First-principles data

formula  space group  case  functional  remark  result
zinc-blende GaAs  F-43m  Cl on As's site, neutral, Cl relaxed off the site  PBEsol  rough, as an atom is too loosely held to be harmonic  smallest eigenvalue of the on-site force-constant matrix of Cl 0.8 eV/Å²; on-site IFC of Cl (intermediate axis) 3.5 eV/Å²; Cl self-force constant along the stiffest principal axis 5.5 eV/Å²
3C-SiC  F-43m  Cl on C's site, charge +3  PBEsol  from a small supercell, whose images affect the defect strongly  on-site IFC of Cl (isotropic) 10.3 eV/Å²